MoTiSSe3 (space group P3m1) | rev-vdW-DF2 | heat of formation -0.91 eV/atom
Ge2N2O (space group Cmc21) | PW91 (remark: doubtful: it includes the strain energy of another functional's geometry) | heat of formation -0.49 eV/atom
sodium metagallate (NaGaO2) (space group P3m1) | PBE+D3 (remark: doubtful: it includes the strain energy of another functional's geometry) | heat of formation -1.66 eV/atom
Al5Ga3N8 (space group P3m1), P3m1 chemical order, 38% hetero-pairs | DFT-LDA (remark: doubtful: it includes the strain energy of another functional's geometry) | heat of formation -1.32 eV/atom
BaSnSTe (space group Pmm2) | GGA-PBE (remark: doubtful: it includes the strain energy of another functional's geometry) | heat of formation -0.97 eV/atom
GaIn2P2As (space group P3m1) | GGA-PBEsol | heat of formation -0.22 eV/atom
GaCdLa (space group P-6m2) | GGA-PBE (remark: doubtful: it includes the strain energy of another functional's geometry) | heat of formation -0.45 eV/atom
In2GaP3 (space group P3m1) | MACE-MPA-0 (machine-learned potential) | heat of formation -0.27 eV/atom
Sn2NiPd (space group Pmc21) | GGA-PBE | heat of formation -0.35 eV/atom
MoTiN2 (space group P-3m1) | GGA-PBEsol (remark: doubtful: it includes the strain energy of another functional's geometry) | heat of formation -1.15 eV/atom
NiRb2Te2 (space group Immm) | r2SCAN+rVV10 | heat of formation -0.79 eV/atom
Ni3PtGe4 (space group Pm) | AM05 | heat of formation -0.41 eV/atom
Eu12Co6Sn (space group Im-3) | PBE+U | heat of formation 0.07 eV/atom
GaInSc2O6 (space group R3) | vdW-DF-cx | heat of formation -2.88 eV/atom
Sc3YAl2N6 (space group Pmm2) | r2SCAN meta-GGA | heat of formation -1.76 eV/atom
HfTiSi2 (space group Pmmm) | SCAN (remark: doubtful: it includes the strain energy of another functional's geometry) | heat of formation -0.47 eV/atom
Sn2Pb2S3Te (space group Pmmm) | BLYP (remark: doubtful: it includes the strain energy of another functional's geometry) | heat of formation -0.49 eV/atom
Al5P2As3 (space group R3m) | GGA-PBEsol (remark: doubtful: it includes the strain energy of another functional's geometry) | heat of formation -0.48 eV/atom
CuPbCs2Br6 (space group Fm-3m) | DFT-LDA (remark: doubtful: it includes the strain energy of another functional's geometry) | heat of formation -1.36 eV/atom
Ti3ZrO8 (space group P2) | r2SCAN meta-GGA | heat of formation -3.41 eV/atom
Yb2SO (space group P4/mmm) | GGA-PBEsol | heat of formation -2.58 eV/atom
TlAsI4 (space group Cmmm) | revPBE+D3(BJ) | heat of formation -0.60 eV/atom
In3Te2S (space group P-3m1) | WC (remark: doubtful: it includes the strain energy of another functional's geometry) | heat of formation -0.37 eV/atom
FeCoPtNi5 (space group P4/mmm) | PET-OMat-S (machine-learned potential) | heat of formation -0.06 eV/atom
ZrHfSr2O6 (space group Pmna) | optB86b-vdW (remark: doubtful: it includes the strain energy of another functional's geometry) | heat of formation -3.61 eV/atom
CdInAlO4 (space group R3m) | WC (remark: doubtful: it includes the strain energy of another functional's geometry) | heat of formation -1.92 eV/atom
InVO2S2 (space group Cmmm) | LAK (remark: doubtful: it includes the strain energy of another functional's geometry) | heat of formation -1.40 eV/atom
copper aluminium ditelluride (CuAlTe2) (space group P3m1) | PET-MAD-S 1.6+D3(BJ) (machine-learned potential) | heat of formation -0.32 eV/atom
Pd2Se3S (space group P21) | r2SCAN meta-GGA (remark: doubtful: it includes the strain energy of another functional's geometry) | heat of formation -0.31 eV/atom
CoSb2 (space group Pnnm) | DFT-LDA (remark: doubtful: it includes the strain energy of another functional's geometry) | heat of formation -0.19 eV/atom; vs experiment: CoSb2 (P21/c): formation enthalpy -13 kcal/mol, or -0.188 eV/atom (single crystal, 298 K)
NaLiNbSe2 (space group P3m1) | DFT-LDA (remark: doubtful: it includes the strain energy of another functional's geometry) | heat of formation -0.72 eV/atom
PtLa2SiO6 (space group R-3) | GGA-PBEsol | heat of formation -2.50 eV/atom